Formula; System; Method; Remark; Quadrupole coupling C_Q of ¹⁷O [MHz]
low-density amorphous InGaZnO4 (5.53 g/cm³); "O atom (bonded to 4 In; 3.01 Å from the defect) at interstitial H (charge +1; as a hydroxyl; nearest metals Zn at 2.5 Å, In at 2.6 Å, In at 2.6 Å, In at 2.7 Å and Ga at 2.9 Å)"; LAK on r2SCAN geometries; "such values missed their lab check; a learned potential made the glass"; 1.98